Ag2TaV2Se6 (space group C2/m) | r2SCAN shifted to the HSE06 gap | calculated absorption threshold measured from the band-gap energy 0.14 eV | energy at which direct absorption first reaches 10 per micrometre 1.28 eV | direct-transition absorption coefficient α(589 nm) 31 per μm | ideal solar conversion efficiency of a 0.5 micron thick PV cell without phonon-assisted absorption 23.6 %
Fr4PtS (space group P4/mmm) | r2SCAN shifted to the HSE06 gap | calculated absorption threshold measured from the band-gap energy 0.41 eV | energy at which direct absorption first reaches 10 per micrometre 2.96 eV | direct-transition absorption coefficient α(589 nm) 1.4 per μm | ideal solar conversion efficiency of a 0.5 micron thick PV cell without phonon-assisted absorption 16.9 %
Rb4MgCdPb2 (space group C2/m) | r2SCAN shifted to the HSE06 gap+SOC | calculated absorption threshold measured from the band-gap energy 0.41 eV | energy at which direct absorption first reaches 10 per micrometre 1.11 eV | direct-transition absorption coefficient α(589 nm) 58 per μm | ideal solar conversion efficiency of a 0.5 micron thick PV cell without phonon-assisted absorption 0.8 %
K2BiScTe4 (space group P2/m) | r2SCAN shifted to the HSE06 gap+SOC | calculated absorption threshold measured from the band-gap energy 0.04 eV | energy at which direct absorption first reaches 10 per micrometre 1.84 eV | direct-transition absorption coefficient α(589 nm) 27 per μm | ideal solar conversion efficiency of a 0.5 micron thick PV cell without phonon-assisted absorption 31.0 %